Simulation summary

Formula  Space group  System  Method  Remark  Result  measured
monoclinic TiHf₂O₆  P2₁/c  -  DD-r2SCANH with spin-orbit coupling  -  calculated bandgap 5.23 eV  -
orthorhombic ordered EuBr₀.₅Cl₁.₅  Pmn2₁  -  GGA-PBE  -  formation energy per atom -2.32 eV per atom  -
Cs2O  Pbcn  -  GGA-PBE  -  D_calc 4.52 g/cm³; energy above the lowest-energy combination of other phases 74 meV per atom; cohesive energy (E_coh) 2.42 eV per atom  Cs2O (R-3m): cohesive energy 173 kcal/mol, or 2.501 eV per atom (atomization energy per formula unit); Cs2O (hexagonal, R-3m): density 4.65 g/cm³ (298 K)
monoclinic AlCuMn₂Ti₂  C2/m  -  r2SCAN meta-GGA  -  atomic volume 14.8 Å³/atom  -
Ba3SiTeS4  Pnma  -  HSEsol  -  atomic volume 28.4 Å³/atom  -
monoclinic AlRbTeS  Cc  -  HSEsol  -  formation energy per atom -1.18 eV per atom  -
monoclinic SeOBr₂  Cm  -  r2SCAN+D4  -  formation energy per atom -0.33 eV per atom  SeOBr2 (phase not stated): formation enthalpy -0.36275 eV/atom (298.15 K)
tetragonal CrK₂Cl₄  I4/mmm  -  HSE06 hybrid DFT  -  calculated minimum direct energy gap 1.85 eV  -
orthorhombic Th₂RbSe₆  Immm  -  HSEsol  -  atomic volume 28.9 Å³/atom  -
monoclinic Pb₂O₄Te  C2/m  -  GGA-PBE  -  atomic volume 20.8 Å³/atom  -
KMn5O10  P21/c  -  r2SCAN+U  the magnetic order is undecided  magnetic moment per atom 1.00 μB per atom  -
rhombohedral Pb₂AgNaF₆  R3  -  r2SCAN+rVV10  -  minimum optical phonon frequency at q = 0 78 cm⁻¹; max. Gamma-point phonon frequency (incl. LO/TO splitting) 374 cm⁻¹  -
rhombohedral OsCrBa₂O₆  R3̄m  -  r2SCAN meta-GGA  -  atomic volume 13.4 Å³/atom  -
tetragonal In₂Rh  P4/mmm  -  r2SCAN meta-GGA  -  D_calc 8.71 g/cm³; cohesive energy (E_coh) 3.84 eV per atom; density of states at the Fermi level 0.455 per eV per atom  -
orthorhombic TcVI₆  Fdd2  transition: Néel  r2SCAN linear response  -  linear-response MFA antiferromagnetic transition temperature T_N 457 K  -
monoclinic CrTlCl₃  C2/c  -  r2SCAN+U+rVV10  -  D_calc 4.79 g/cm³; energy above the lowest-energy combination of other phases -11 meV per atom  -
orthorhombic CoVSi  Pnma  -  the RPA on formation and cohesion (on PBEsol's orbitals)  -  cohesive energy E_coh from ACFDT-RPA 5.11 eV per atom  -
monoclinic FeNiLi₂O₄  C2/c  -  r2SCAN+U  -  D_calc 4.57 g/cm³; energy above the lowest-energy combination of other phases 26 meV per atom  -
Ca5Pd3Sb2  P21/m  no spin  r2SCAN+rVV10  -  atomic volume 24.2 Å³/atom  -
tetragonal Rh₂KTe₂  I4/mmm  -  r2SCAN meta-GGA  -  magnetic moment per atom 0.18 μB per atom  -
orthorhombic Ni₂Sc₇Te₂  Imm2  ISPIN = 1  r2SCAN meta-GGA  -  D_calc 4.82 g/cm³; cohesive energy (E_coh) 4.51 eV per atom; density of states at the Fermi level 0.817 per eV per atom  -
cubic Cd₃Au₄Tb  Im3̄m  -  r2SCAN meta-GGA  -  D_calc 13.21 g/cm³; energy above the lowest-energy combination of other phases 128 meV per atom; density of states at the Fermi level 0.37 per eV per atom  -
CsAgBr3  Pm-3m  -  r2SCAN meta-GGA  -  magnetic moment per atom 0.00 μB per atom  -
tetragonal Pt₂Hf  I4/mmm  -  r2SCAN meta-GGA  -  atomic volume 17.2 Å³/atom  -